DFT results

A surface Zn atom (bonded to 2 F and O, and to I of the adsorbate; 1.3 Å below the adsorbate-free surface's top heavy atom) beside reacted SiH2I2 (split into FH2ISi (with F from the slab, with no bond to the surface) and I (on Zn)) on fluorinated wurtzite-phase ZnO(10-10) carrying 11.9 F/nm² (coverage 0.75 per nm²) was studied in r2SCAN ΔSCF on r2SCAN+rVV10 geometries (remark: its lab check passed, but had no case like this; the surface is metastable, as it has a lower form; its calibration, in a metal, may not carry over; other products may be lower), where its core-level Zn 2p3/2 binding energy (from the vacuum level of the adsorbate-free surface, calibrated to one measured line) equals 1028.65 eV.